Computed values

[r²SCAN+rVV10] BaGa2Te2Se2 in Cccm: electron DOS effective mass = 0.34 m_e, effective DOS Nc (T = 300 K) = 5.1e+18 cm⁻³, energy offset of the second conduction band from the first = 1.30 eV, valence-band hole effective mass = 0.74 m_e, mh* (DOS) = 1.6 m_e, 300 K effective density of valence-band states NV = 5.3e+19 cm⁻³
[r²SCAN+rVV10] Ba2Au2Bi3 in C2/m: ⟨V_Bader⟩(Ba) = 27.7 Å^3, ⟨V_Bader⟩(Au) = 29.5 Å^3, ⟨V_Bader⟩(Bi) = 33.1 Å^3
[DFT (r2SCAN)] BaHgCr2O8 in R-3: formation energy relative to the convex hull = 27 meV atom⁻¹, E_coh = 4.61 eV atom⁻¹, crystallographic density Dx = 5.46 g/cm³, formation enthalpy with spin-orbit coupling = -1.924 eV atom⁻¹
[r²SCAN+U] Sr3ZnNiO6 in R-3c: shortest Ni–O distance = 1.90 Å, shortest Zn–O distance = 2.16 Å, shortest Sr–O distance = 2.51 Å
[DFT (r2SCAN)] Ti4FeN2 in Cmcm: E_f = -1.21 eV atom⁻¹
[DFT (r2SCAN)] EuCd2P2 in P-3m1: avg. Bader charge (Eu) = 1.41 e, avg. Bader charge (Cd) = 0.55 e, avg. Bader charge (P) = -1.25 e
[DFT (r2SCAN)] BaFeAsO in P4/nmm: Ba 5d partial density of states at the Fermi level per eV per Ba atom = 0.11, Fe 3d partial density of states at the Fermi level per eV per Fe atom = 0.68, As 4s partial density of states at the Fermi level per eV per As atom = 0.015, As 4p partial density of states at the Fermi level per eV per As atom = 0.085, O 2p partial density of states at the Fermi level per eV per O atom = 1.74
[DFT (r2SCAN)] Li3AlH6 in P21/c: me* = 0.55 m_e
[DFT (r2SCAN)] Y2Ni6Ga in C2/m: Y 4d partial density of states at the Fermi level per eV per Y atom = 0.33, Ni 3d partial density of states at the Fermi level per eV per Ni atom = 0.49, Ga 4s partial density of states at the Fermi level per eV per Ga atom = 0.047, Ga 4p partial density of states at the Fermi level per eV per Ga atom = 0.28
[r²SCAN+rVV10] K2LiPS4 in Fddd: VB1–VB2 splitting = 0.00 eV
[DFT (r2SCAN)] ScIrZn2 in Pmmn: bulk modulus B0 = 137 GPa
[DFT (r2SCAN)] Pd6GaSb in P4/mmm: E_f = -0.44 eV atom⁻¹